Q: What does LDA give for arsenic on the tellurium site (As$_{\mathrm{Te}}$) in SnGa$_4$Sb$_2$Te (I$\bar{4}$2m) (1-in-4 replacement)?
A: The calculated ε(lowest unoccupied) − ε(highest occupied) is 0.000 eV.